At the HSE06 level, an iron substitutional on silicon in zinc-blende Si0.5Ge0.5 (an ordered alloy, charge 0, spin 2, about C3v symmetry, nucleus: Si with 4 Ge at 2.38 to 2.41 Å, 3.96 Å from the atom with the most spin, mean of 6 alike) (remark: the isotropic part lacks core polarization) shows a ²⁹Si principal hyperfine coupling constant (smallest in magnitude) of -3.91 MHz, a ²⁹Si principal hyperfine coupling constant (intermediate in magnitude) of -4.19 MHz and a ²⁹Si HF tensor principal value Aii (largest in magnitude) of -7.00 MHz. According to LDA on rescaled PBEsol geometries, the step along [1-10] on the (110) surface of Rh [Fm-3m] (unreconstructed, one layer high, from the vicinal (5 5 -1) surface with terraces 9.4 Å wide) (remark: the same calculation in r2SCAN+rVV10 missed its lab check; not converged with the slab's thickness or the k-mesh) has a step formation energy E_step per unit cell along the step of -2 meV and a step formation energy β per unit length of -0.6 meV/Å. At the HSEsol level, a phosphorus substitutional on silicon adjacent to an yttrium substitutional on hafnium in hafnium orthosilicate [#141] (in its lowest form at each charge) (remark: the supercell may bias an open shell's anisotropy; not checked against measurements) shows a minimum eigenvalue of the elastic dipole tensor P(q = +1), electron chemical potential at the VBM (positive for a defect that expands the host) of 6.2 eV, an elastic dipole P_mid (intermediate eigenvalue, positive for outward expansion of the crystal), charge +1, EF = VBM of 10.9 eV and a most positive principal value of the elastic dipole tensor for charge state +1, Fermi level pinned at the VBM (positive for an expansive defect) of 13.0 eV. According to r²SCAN ΔSCF, an O atom (bonded to 1 Ti at 1.87 Å and 2 Hf at 2.07 to 2.27 Å; 2.0 Å from the defect's centre; 2.1 Å into the monoclinic HfO2(010) from the electrode's outer plane) at a Ti vacancy (in the electrode's outer plane) in a stack of monoclinic HfO2(010) slab contacted on both sides by TiN(001), with a surplus of 3.7 O atoms nm⁻² (remark: atoms' shifts narrowly missed their lab check; one small model of the interface; includes a wider rearrangement of the stack; atoms move off their sites; the oxide's binding energies are probably too high) has a Fermi-level-referenced O 1s binding energy (calibrated with one measured line) of 530.89 eV. According to PBEsol ΔSCF on r²SCAN+rVV10 geometries, a surface Ru atom (bonded to 9 Ru, and to C of the adsorbate; 1.2 Å below the adsorbate-free surface's top heavy atom) beside reacted ZnMe2 (split into CH3Zn (on Ru) and CH3 (on Ru)) on (2×2)-O/Ru(0001) (0.25 ML, hcp hollow) (coverage 0.99 per nm²) (remark: its lab check passed, but had no case like this; other products may be lower) has a Ru 3d5/2 BE (vs. EF, one-point calibration to experiment) of 279.64 eV and a Ru 3d5/2 binding energy shift relative to the substrate peak of -0.35 eV. According to r²SCAN, a Zn atom (bonded to 4 O and 1 H; to 4 O without the defect; 2.05 Å from the defect) at interstitial H (charge -1; as H on metal; nearest metals Zn at 1.7 Å, Ga at 2.0 Å, Zn at 2.0 Å, Ga at 3.1 Å and Zn at 3.2 Å) in non-crystalline In–Ga–Zn oxide with [In]:[Ga]:[Zn] = 2:1:2 (remark: such values missed their lab check; a learned potential made the glass; usually not the lowest form at this charge) has a ⁶⁷Zn quadrupole coupling C_Q (eQV_zz/h) of 18.8 MHz and an electric-field-gradient (EFG) asymmetry η of 0.36. According to transition-state theory on r²SCAN+rVV10, the reaction Se-Se + H2 → Se-H + H-Se of one molecule with one Se-Se bond in GeSe2 in the amorphous state (at one 2.34 Å bond picked as typical, with the attacked Se bonded to 1 Se and 1 Ge, and the leaving Se to 1 Se and 1 Ge at an angle of 102° to the bond) (remark: not checked against measurements; a learned potential made the glass; other bonds change too; may be several orders of magnitude too high; no tunnelling or back reaction) has a decadic logarithm of the rate coefficient in s⁻¹ for a molecule in the site neighbouring the bond at 25 °C of -17.9 and a common logarithm of the rate per bond in s⁻¹ at sorption equilibrium with 1 bar of gas at 25 °C of -26.6. At the HSE06 on r²SCAN geometries level, an H atom (neighbours Zn at 1.67 Å (which has 2 O), Zn at 1.88 Å (3 O), Zn at 2.04 Å (4 O); nearest O at 2.52 and 2.64 Å) at an O vacancy holding two H (charge 0; as two H on metals; the missing O was bonded to 1 Ga and 3 Zn; nearest metals Zn at 1.6 Å, Ga at 2.0 Å, Zn at 2.2 Å, Zn at 2.3 Å and Ga at 3.3 Å) in amorphous ternary oxide containing gallium and zinc in a mole ratio of 1 to 5 (remark: such values missed their lab check, which had only other elements; a learned potential made the glass) shows a C_Q(²H) of 0.042 MHz and an electric-field-gradient (EFG) asymmetry η of 0.70.